Simulation summary

[RPA@r2SCAN] AgTlS2 (P-4m2): formation energy = -0.22 eV per atom